Simulation summary

## non-crystalline Si3N4 with 4.3 surface NH2 and 4.3 surface NH per square nanometer, reaction [C5H7O2]* + TiCl4 → Cl* + [C5H7O2]TiCl3 at a full inhibitor layer of acetylacetone (enol) (bound by Hacac + NH2* → C5H7O2* + NH3; 3.4 per nm²), less one molecule per cell,, 1.16 nm² slab cell, gas phase at 10 Pa
transition-state theory on rev-vdW-DF2//r2SCAN+rVV10 results
remark: not checked against measurements; its edge-sharing tetrahedra may be unusually reactive; one patch of a glass that a learned potential made; the slab has a lower form; with estimated vibrations
log10 of the surface reaction rate constant relative to the adsorbed state, k in s⁻¹, T = 250 °C: -12.4

## OH-terminated amorphous SiO2 (4.1 OH nm⁻²), reaction O-[C4H12NSi]* + Ta(NMe2)5 → O-Ta(NMe2)4* + [C4H12NSi]NMe2 (Ta(NMe2)5 = pentakis(dimethylamido)tantalum) at a full inhibitor layer of bis(dimethylamino)dimethylsilane (bound by SiMe2(NMe2)2 + H* → SiC4H12N* + C2H7N; 2.1 per nm²), 1.45 nm² slab cell, gas phase at 10 Pa
transition-state theory on optB88-vdW//r2SCAN+rVV10 results
remark: not checked against measurements; a higher saddle may lie on the way; an unconfirmed saddle; one patch of a glass that a learned potential made; the slab has a lower form; with estimated vibrations
log10 of the surface reaction rate constant relative to the adsorbed state, k in s⁻¹, T = 250 °C: -22.9

## amorphous HfO2 with 6.7 OH per nm², reaction O-H* + HfCp(NMe2)3 → O-Hf(C5H5)(NMe2)2* + HNMe2 (HfCp(NMe2)3 = (cyclopentadienyl)tris(dimethylamido)hafnium) at a full inhibitor layer of hexanethiol (bound by HexSH + OH* → C6H13S* + H2O; 4.2 per nm²), less one molecule per cell,, 1.19 nm² cell, gas at 10 Pa
transition-state theory on ωB97M-V//r2SCAN+rVV10 results
remark: not checked against measurements; a surface atom is drawn up, over an unknown barrier; an unconfirmed saddle; one patch of a glass that a learned potential made; with estimated vibrations
log10 of the surface reaction rate constant relative to the adsorbed state, k in s⁻¹, T = 250 °C: -10.6

## OH-terminated amorphous TiO2 (4.1 OH nm⁻²), reaction Ru(tmm)(CO)3 → Ru(tmm)(CO)2* + CO (Ru(tmm)(CO)3 = tricarbonyl(trimethylenemethane)ruthenium) at a full inhibitor layer of acetic acid (bound by AcOH + OH* → C2H3O2* + H2O; 4.1 per nm²), less one molecule per cell,, 1.46 nm² slab cell, gas phase at 10 Pa
transition-state theory on ωB97M-V//r2SCAN+rVV10 results
remark: not checked against measurements; from a constrained structure, not a true saddle; its electronic state is in doubt; one patch of a glass that a learned potential made; with estimated vibrations
log10 of the surface reaction rate constant relative to the adsorbed state, k in s⁻¹, T = 250 °C: -4.3

## clean (0001) facet of Ru, reaction [C5HF6O2]* + HfCp(NMe2)3 → NMe2* + [C5HF6O2]Hf(C5H5)(NMe2)2* (HfCp(NMe2)3 = (cyclopentadienyl)tris(dimethylamido)hafnium) at a full inhibitor layer of hexafluoroacetylacetone (enol) (bound by Hhfac → C5HO2F6* + ½ H2; 2.5 per nm²), 1.57 nm² slab cell, gas phase at 10 Pa
transition-state theory on optB88-vdW//r2SCAN+rVV10 results
remark: not checked against measurements; from a constrained structure, not a true saddle; with estimated vibrations
log10 of the surface reaction rate constant relative to the adsorbed state, k in s⁻¹, T = 250 °C: -28.2

## OH-terminated amorphous Al2O3 (7.2 OH nm⁻²), reaction Mo(cht)(CO)3 → Mo(cht)(CO)2* + CO (Mo(cht)(CO)3 = tricarbonyl(cycloheptatriene)molybdenum) at a full inhibitor layer of aniline (bound by aniline + OH* → C6H6N* + H2O; 4.5 per nm²), less one molecule per cell,, 1.11 nm² slab cell, gas phase at 10 Pa
transition-state theory on rev-vdW-DF2//r2SCAN+rVV10 results
remark: not checked against measurements; from a constrained structure, not a true saddle; one patch of a glass that a learned potential made; the slab has a lower form; with estimated vibrations
log10 of the surface reaction rate constant relative to the adsorbed state, k in s⁻¹, T = 250 °C: -35.6

## clean (110) facet of W, reaction Mo(MeCp)(CO)2(NO) → Mo(MeCp)(CO)(NO)* + CO* (Mo(MeCp)(CO)2(NO) = dicarbonyl(methylcyclopentadienyl)(nitrosyl)molybdenum) at a full inhibitor layer of acetic acid (bound by AcOH → C2H3O2* + ½ H2; 7.4 per nm²), less one molecule per cell,, 1.48 nm² slab cell, gas phase at 10 Pa
transition-state theory on rev-vdW-DF2//r2SCAN+rVV10 results
remark: not checked against measurements; from a constrained structure, not a true saddle; other bonds change too; the inhibitors move aside, over an unknown barrier; the top may be a constrained point on the way into the layer; with estimated vibrations
log10 of the surface reaction rate constant relative to the adsorbed state, k in s⁻¹, T = 250 °C: -18.6

## clean (111) facet of Cu, reaction SiH4 → SiH3* + H*, 0.88 nm² slab cell, gas phase at 10 Pa
transition-state theory on optB88-vdW//r2SCAN+rVV10 results
remark: r2SCAN+rVV10 missed its lab check on sticking probabilities; the saddle may be that of another motion
log10 of the surface reaction rate constant relative to the adsorbed state, k in s⁻¹, T = 250 °C: 13.0
log10(k_rev/s⁻¹) at 250 °C: 8.2
log10 of the reactive uptake coefficient at 250 °C: -2.0